Computed values

CdI2-type SiS2 (P-3m1, trigonal) | M06-2X | theoretical electronic band gap 4.44 eV
Lu2InGaC2O2 (P3m1) | DD-r²SCANH | theoretical electronic band gap 2.18 eV
Li2MgZnN2 (R3m, rhombohedral) | PET-OMat-S (machine-learned potential) | volume 10.2 Å³ per atom
Ba2AuIn7 (P-4m2, tetragonal) | PET-OMAD-S (machine-learned potential) | volume 28.2 Å³ per atom
HfAg4Zn (F-43m) | PET-OMat-S (machine-learned potential) (remark: without LO-TO splitting) | maximum zone-center phonon frequency (no LO-TO splitting) 281 cm-1
trigonal Se | mBJ | directional harmonic mean hole mass ⟨1/m_h*⟩⁻¹ 0.627 m_0 | median optical excitation energy 4.313 eV; vs measured: hole mass 1.4 m_e (trigonal, density-of-states)
Zn2In2As2SeS (Pm, monoclinic), +2.25% shear strain between [100] and [010] | PBE0 | strong optical absorption onset E_onset at 10 μm⁻¹ 3.201 eV | reflectance at 589 nm 24.17 % | index of refraction at 589 nm 2.930 | k (589 nm) 0.103 | index of refraction at 193 nm 2.498 | k (193 nm) 2.530
C2H3N (P21/c, monoclinic), at 3 GPa | r²SCAN+D3(BJ) | wavenumber of the lowest-lying optical phonon at the Brillouin zone centre (negative if imaginary) 95.32 cm-1
Fe5B2 (C2/c) | SevenNet-l3i5 (machine-learned potential) | Hill shear modulus 82.51 GPa | Hill Young's modulus E_H 216.0 GPa | polycrystalline Poisson's ratio ν (Hill average) 0.309 | longitudinal sound velocity v_l (polycrystalline) 6.344 km/s | isotropic aggregate V_S 3.334 km/s | Θ_D (elastic) 522.0 K
Ru6CoNi3 (P4mm, tetragonal) | DFT (r2SCAN) | net spin moment 0.24 Bohr magnetons per atom
Cu8In2Sb (C2/m, monoclinic) | DFT (r2SCAN) (remark: doubtful: it includes the strain energy of another functional's geometry) | E_f 0.11 eV/atom
LaSc3As4Se4 (Pm, monoclinic), +0.75% biaxial strain in the (010) plane | hybrid DFT (HSE06) | theoretical electronic band gap 0.36 eV
LiMgLa2Ru2Si4 (C222, orthorhombic) | PET-OMat-S (machine-learned potential) (remark: without LO-TO splitting) | maximum zone-center phonon frequency (no LO-TO splitting) 457 cm-1
VBAsO (P4/nmm) | DFT (r2SCAN) | reflectance at 589 nm 36.91 % | index of refraction at 589 nm 3.258 | k (589 nm) 1.589 | index of refraction at 193 nm 1.672 | k (193 nm) 1.847
Ir5Si3 (Cmmm, orthorhombic) | DFT-PBEsol | volume 13.4 Å³ per atom
Mo2AuSe4 (Fd-3m, cubic), on the lattice of Cr2AuSe4 | hybrid DFT (HSE06) | near-Fermi-level density of states (DOS, window half-width ≈ 0.4 eV) 0.302 states/eV per atom | spin polarisation near the Fermi level 89.43 % | highest spin moment of any atom 2.207 μB